DFT results

monoclinic Ni$_{4}$Ti$_{4}$GeSi$_{3}$ [Pm] by PBE (remark: doubtful: it includes the strain energy of another functional's geometry) => energy of formation -0.8 eV/atom